Computed values

Task: estimate the ωB97M-V//ωB97X-D3(BJ) result for the gas-phase dissociative ionization e⁻ + GeMe(vinyl) → Ge(vinyl)⁺ + CH3 + 2 e⁻ (remark: not checked against measurements).
Answer: thermochemical threshold energy at 0 K 9.52 eV

Task: estimate the PBE0-D3(BJ)//ωB97X-D3(BJ) result for the gas-phase ion-pair formation e⁻ + SH(NEt2) → SH⁻ + NEt2⁺ (rearranged) + e⁻ (remark: not checked against measurements).
Answer: thermochemical threshold energy at 0 K 5.39 eV

Q: What does ωB97M-V//ωB97X-D3(BJ) give for the gas-phase ion-pair formation e⁻ + 2-C5F8 → CF3CCCF2⁻ + CF3⁺ + e⁻ (parent molecule: octafluoro-2-pentyne) (remark: not checked against measurements)?
A: The thermochemical threshold energy at 0 K is 10.28 eV.

Task: estimate the CCSD(T)//ωB97X-D3(BJ) result for the dissociative (e,2e) reaction of gas-phase CHClI₂ leading to neutral CClI₂ and the H⁺ ion.
Answer: thermochemical threshold energy at 0 K 17.48 eV